DFT results

crystal, space group, method, net spin moment (with spin-orbit coupling) [μB per formula unit]
BaIrO3, C2/c, r2SCAN, 0.51
Ca5Cu2Ir2O12, P1, r2SCAN, 0.11
TiVPt2, P4/mmm, r2SCAN, 0.66
VTe2, P6_3/mmc, r2SCAN+rVV10, 0.08
Ba4Mn2S4I5, C2, r2SCAN+rVV10, 1.00
BaMgIrGa2, P4/mmm, r2SCAN, 0.58
TlV4O10, P-1, r2SCAN+U, 1.00
BaSrCa2Au, P4/mmm, r2SCAN, 0.01
Li2Cr2PaO7, Cm, r2SCAN+U, 5.00